With PBEsol ΔSCF on r2SCAN+rVV10 geometries, we obtain for a surface Hf atom (bonded to 6 O, and to O of the adsorbate; 1.6 Å below the adsorbate-free surface's top heavy atom) beside the adsorbed product of the step O-SiMe2(NMe2)* + H2O → O-SiMe2(OH)* + HNMe2 (earlier: SiMe2(NMe2)2 binds at O-H and loses NMe2 as HNMe2) on monoclinic HfO2(-111) hydroxylated to 2.3 bridged and 2.3 terminal OH groups/nm² (coverage 0.76 per nm²) (remark: its lab check passed, but had no case like this; the product may have lower forms; less sure for a transition metal in a compound) an EB(Hf 4f7/2) − EB(substrate Hf 4f7/2) of 0.23 eV.